First-principles data

* R3m InGaZnO4 with W substituted for 4% of the Ga atoms (4.9×10²⁰ cm⁻³), Ga and Zn separated into different layers, periodic neutral dopants, undoped r2SCAN lattice parameters, site sym. 3m, w/o SOC: TASK on r2SCAN geometries (remark: not checked against measurements; another form is close in energy, and other methods may prefer it) computed average majority-spin W d-level energy in the gap above the valence-band edge 2.30 eV, computed bottom of the W d level in the majority-spin channel within the bandgap, relative to the valence band maximum 2.30 eV, computed top of the majority-spin W d level in the gap above the valence band edge 2.31 eV, electron filling of the spin-majority W d-derived gap level 100 %, W site-projected fraction of the majority-channel W d-like gap level 71 %